Calculated properties

At the MACE-MPA-0 (machine-learned potential) level, LiSbSe2 (space group P3m1) shows a lowest q = 0 optical phonon frequency ν_opt (minus sign if imaginary) of 56.98 cm^-1.

According to DFT (PBE), NaLiNb2O4 (space group P-3m1) has a lowest q = 0 optical phonon frequency ν_opt (minus sign if imaginary) of 69.11 cm^-1, a mean electronic dielectric constant ε_∞ of 8.354 and a zero-frequency electronic refractive index (directional average) of 2.890.

According to PET-OMat-S (machine-learned potential), the manganese aluminum arsenide Mn2AlAs3 (space group P-6m2, No. 187) has a lowest q = 0 optical phonon frequency ν_opt (minus sign if imaginary) of 77.08 cm^-1.

According to DFT (PBEsol), Cs2PdBr3Cl (space group Amm2, No. 38) has a lowest q = 0 optical phonon frequency ν_opt (minus sign if imaginary) of 50.85 cm^-1.

According to MACE-MPA-0 (machine-learned potential), Ba3SrO2Cl4 (space group Cm, No. 8) has a lowest q = 0 optical phonon frequency ν_opt (minus sign if imaginary) of -51.32 cm^-1.

According to DFT (PBE), greenockite (CdS) has a lowest q = 0 optical phonon frequency ν_opt (minus sign if imaginary) of 40.97 cm^-1.

At the DFT-LDA level, the titanium niobium silicide TiNbSi2 (space group Pmmm, No. 47) (+3% uniaxial strain along [010]) shows a lowest q = 0 optical phonon frequency ν_opt (minus sign if imaginary) of -74.23 cm^-1.

According to SevenNet-0 (machine-learned potential), hcp Cu has a lowest q = 0 optical phonon frequency ν_opt (minus sign if imaginary) of 102.0 cm^-1.

According to DFT (PBEsol), the scandium indium nitride ScInN2 (space group C2/m, No. 12) has a lowest q = 0 optical phonon frequency ν_opt (minus sign if imaginary) of 124.3 cm^-1 and a mean electronic dielectric constant ε_∞ of 9.572.

According to DFT (PBEsol), the molybdenum phosphide MoP (space group P-6m2, No. 187) (-1.2% biaxial strain in the (0001) plane) has a lowest q = 0 optical phonon frequency ν_opt (minus sign if imaginary) of 415.8 cm^-1.

According to PET-OMat-S+D3(BJ) (machine-learned potential), BiSbSeTe2 (space group R3m, No. 160) has a lowest q = 0 optical phonon frequency ν_opt (minus sign if imaginary) of 46.07 cm^-1.

At the PET-OMat-S (machine-learned potential) level, the titanium chromium aluminum carbide Ti3Cr3Al2C4 (space group P3m1, No. 156) shows a lowest q = 0 optical phonon frequency ν_opt (minus sign if imaginary) of 68.87 cm^-1.

At the GFN1-xTB (tight binding) level, Al7P6As (space group R3m, No. 160) shows a lowest q = 0 optical phonon frequency ν_opt (minus sign if imaginary) of 43.64 cm^-1.

At the MACE-MPA-0+D3(BJ) (machine-learned potential) level, Sn3SiSe8 (space group P-3m1, No. 164) shows a lowest q = 0 optical phonon frequency ν_opt (minus sign if imaginary) of 13.94 cm^-1.

According to CHGNet 0.3.0+D3(BJ) (machine-learned potential), CdHgS2 (space group P-4m2) has a lowest q = 0 optical phonon frequency ν_opt (minus sign if imaginary) of 33.43 cm^-1.

According to MACE-MPA-0 (machine-learned potential), Sr2Sn2Se3Te3 (space group Cm, No. 8) (remark: doubtful: it relaxed to a cell whose proportions differ from the given one's by over 8%) has a lowest q = 0 optical phonon frequency ν_opt (minus sign if imaginary) of -35.87 cm^-1.